DFT results

r2SCAN meta-GGA gives a tantalum monocarbide(011̄5) slab (No. 166) a surface energy of 2.60 J/m2. In the lab, TaC (phase not stated) shows a mean surface energy of 1.29 J/m² (1373 K).

r2SCAN+rVV10 predicts that an Al₂MgSc(001) slab (No. 131) has a surface energy of 1.41 J/m2.

r2SCAN meta-GGA predicts that a NbTaZr₂Pb₂Tl₂O₁₂(111) slab (No. 6) has a surface energy of 0.96 J/m2.

r2SCAN meta-GGA gives a GaYBa₂O₅(101̄) slab (No. 14) a surface energy of 1.02 J/m2.

r2SCAN meta-GGA gives the (211) surface of PtInTaO6 (P42nm) (remark: may be polar) a surface energy of 1.65 J/m2.

r2SCAN meta-GGA gives the (010) surface of LiGaGe2N4 (Pmn21) a surface energy of 1.42 J/m2.

r2SCAN+U gives the (110) surface of Cs2RbFeF6 (Fm-3m) a surface energy of 0.33 J/m2.

r2SCAN meta-GGA gives a Zn₂AuLi(311) slab (No. 225) a surface energy of 1.10 J/m2.

r2SCAN meta-GGA gives a β-bismuth(III) arsenate(101) slab a surface energy of 0.56 J/m2.

r2SCAN+D4 predicts that an AsP(100) slab (No. 62) has a surface energy of 0.20 J/m2.

DFT (PBEsol) predicts that a Re₂TaTi(011̄8) slab (No. 166) has a surface energy of 3.32 J/m2.

r2SCAN meta-GGA gives the (111) surface of Zr2Se2S (Fddd) a surface energy of 0.61 J/m2.

r2SCAN meta-GGA gives a Zn₂Rb₂As₂Br(103) slab (No. 139) a surface energy of 0.37 J/m2.

r2SCAN meta-GGA gives the (114) surface of LiGe (I41/amd) a surface energy of 0.57 J/m2.

r2SCAN meta-GGA predicts that a SnZn₂ON₂(103) slab (No. 119) (remark: may be polar) has a surface energy of 1.83 J/m2.

r2SCAN meta-GGA gives a rutile-type osmium dioxide(210) slab a surface energy of 1.71 J/m2.